Simulation summary

O-covered Ir(111) (0.25 ML, fcc sites, 2×2), surface Ir atom (bonded to H, O and 9 Ir; 1.2 Å below the adsorbate-free surface's top heavy atom; one of 2 alike) beside reacted H2 (split into 2 × H (on Ir)), coverage = 0.98/nm2 by r²SCAN ΔSCF on r²SCAN+rVV10 geometries (remark: other products may be lower) -> Ir 4f7/2 BE (vs. E_F, one-point calibration to experiment) 60.66 eV, binding energy offset of the iridium 4f7/2 photoemission peak from the substrate's own peak -0.14 eV, Ir 4f7/2 BE shift from the substrate line (initial-state part only) -0.17 eV, final-state (screening) contribution to the Ir 4f7/2 binding energy shift from the substrate line 0.03 eV